Computed values

Compound	Case	Method	Remark	Result
amorphous SiO2 with 4.1×10¹⁴ OH/cm²	reaction O-H* + MoOCl4 → O-MoOCl3* + HCl at a full inhibitor layer of acetic acid (bound by AcOH + OH* → C2H3O2* + H2O; 3.4 per nm²), A = 1.45 nm², P = 10 Pa	transition-state theory on optB88-vdW//r2SCAN+rVV10	not checked against measurements; an unconfirmed saddle; one patch of a glass that a learned potential made; the slab has a lower form; with estimated vibrations	log10 of the forward rate constant from the adsorbed state (s⁻¹) at 400 °C -5.6
amorphous TiO2 with 4.1×10¹⁴ OH/cm²	reaction MoCl5 → MoCl4* + Cl* at a full inhibitor layer of acetic acid (bound by AcOH + OH* → C2H3O2* + H2O; 4.1 per nm²), less one molecule per cell,, A = 1.46 nm², P = 10 Pa	transition-state theory on rev-vdW-DF2//r2SCAN+rVV10	not checked against measurements; one patch of a glass that a learned potential made; with estimated vibrations	log10 of the forward rate constant from the adsorbed state (s⁻¹) at 400 °C 7.3
amorphous Al2O3 with 7.2×10¹⁴ OH/cm²	reaction O-H* + MoOCl4 → O-MoOCl3* + HCl at a full inhibitor layer of ethanol (bound by EtOH + OH* → C2H5O* + H2O; 5.4 per nm²), less one molecule per cell,, A = 1.11 nm², P = 10 Pa	transition-state theory on HSE06-D3(BJ)//r2SCAN+rVV10	not checked against measurements; from a constrained structure, not a true saddle; one patch of a glass that a learned potential made; the slab has a lower form; with estimated vibrations	log10 of the forward rate constant from the adsorbed state (s⁻¹) at 400 °C -1.4
amorphous Ta2O5 with 4.7×10¹⁴ OH/cm²	reaction Ru(acac)3 → Ru(acac)2* + acac* (Ru(acac)3 = tris(acetylacetonato)ruthenium), A = 1.27 nm², P = 10 Pa	transition-state theory on optB88-vdW//r2SCAN+rVV10	r2SCAN+rVV10 missed its lab check on sticking probabilities; a lower path may exist; crowded by its periodic images; one patch of a glass that a learned potential made; other bonds change too; the saddle may be that of another motion; the slab has a lower form; with estimated vibrations	log10 of the forward rate constant from the adsorbed state (s⁻¹) at 250 °C -8.9